Computed values

- Hf2ZrMoO8 in Amm2: mBJ direction-averaged hole mass m<sub>h</sub> (harmonic mean) 2.190 m0, highest spin moment of any atom 1.782 μB
- PbCsBrCl<sub>2</sub> in P4/mmm, no. 123, +1.5% [001] uniaxial strain: GGA-PBE electron band mass 0.23 m0
- thiospinel V<sub>2</sub>CuS<sub>4</sub>, P = 6 GPa: r²SCAN magnetization M 0.43 μB/atom
- VScLa<sub>2</sub> in Pmm2, no. 25: LDA average volume per atom 24.0 A^3/atom
- ZrHf<sub>2</sub>S<sub>6</sub> in P-3m1, no. 164, +1.5% [11-20]/[1-100] shear strain: PBE+D3(BJ) average nearest-neighbor distance ⟨d<sub>NN</sub>⟩ 2.540 Å, min. S–1NN distance 2.538 Å, d<sub>max</sub> from S to its first coordination shell 2.557 Å
- Ga<sub>4</sub>TeSe<sub>2</sub>S in P3m1, no. 156, P3m1 configuration, 12% heteroatomic pairs: HSE06@PBE computed energy band gap 1.01 eV
- GaBN2 in Pmm2: PBE0@PBE computed E<sub>g</sub>^dir 4.109 eV
- In2TeS in Fmmm: GGA-PBE (remark: doubtful: the gap is so narrow that the bands may be crossed or inverted) computed energy band gap 0.07 eV
- HfZrS4 in P-3m1, -1.6% biaxial strain in the (0001) plane: PBE+D3(BJ) computed E<sub>g</sub>^dir 1.518 eV
- In3Sb3Se4Te5 in Cm: revPBE+D3(BJ) computed energy band gap 0.00 eV
- NbTaLi<sub>2</sub>O<sub>6</sub> in R-3, no. 148: GGA-PBE a-axis length 5.203 Å, c 13.83 Å, density 5.897 g/cm^3, average nearest-neighbor distance ⟨d<sub>NN</sub>⟩ 1.996 Å
- hcp Tc in P6<sub>3</sub>/mmc, no. 194, P = 5 GPa: SCAN computed energy band gap 0.00 eV; vs observed: Tc (hcp, P63/mmc) at ambient pressure: band gap = 0 eV (a metal, no gap)